DFT results

Within PBE, CuAgCl2 [P3m1, trigonal] (at 2 gigapascals) is found to have a relative change in volume ΔV/V_0 of -5.211 %.